First-principles data

Mo (space group Im-3m) | MS2 | DOS near E<sub>F</sub> (about ±0.2 eV) 0.589 states/eV per atom | average Fermi velocity 7.987 10⁵ m/s
NbBiBa<sub>2</sub>O<sub>6</sub> (space group P4/mmm) | r2SCAN | DOS near E<sub>F</sub> (about ±0.2 eV) 0.108 states/eV per atom
ZnPdBaAs<sub>2</sub> (space group C2/m), +1.6% (001) biaxial strain | PW91 | DOS near E<sub>F</sub> (about ±0.2 eV) 0.477 states/eV per atom
PdCeAs (space group P6<sub>3</sub>/mmc) | PBEsol (remark: doubtful) | DOS near E<sub>F</sub> (about ±0.2 eV) 2.143 states/eV per atom